Simulation summary

- HfZrAg2 [P4mm], (110) surface, 12.1 Å film: HSE06 calculated band gap Eg 0.0 eV